Simulation summary

crystal; system; method; remark; ¹⁷O quadrupole coupling C_Q (eQV_zz/h) [MHz]
a-InGaZnO4 (low density, 5.53 g/cc); "O atom (bonded to 1 In, 1 Ga and 2 Zn; 3.20 Å from the defect) at interstitial H (charge +1; as a hydroxyl; nearest metals Ga at 2.4 Å, Ga at 2.6 Å, Zn at 2.6 Å, Zn at 2.9 Å and Ga at 3.0 Å)"; HSE06 on r2SCAN geometries; "such values missed their lab check; a learned potential made the glass"; 2.64
amorphous InGaZnO_x (In/Ga/Zn molar ratio 2/2/1); "O atom (bonded to 2 In and 2 Zn; 2.46 Å from the defect) at interstitial H (charge -1; as H on metal; nearest metals Zn at 1.9 Å, In at 1.9 Å, In at 2.1 Å, In at 3.2 Å and In at 3.3 Å)"; HSE06 on r2SCAN geometries; "such values missed their lab check; a learned potential made the glass; usually not the lowest form at this charge"; 1.29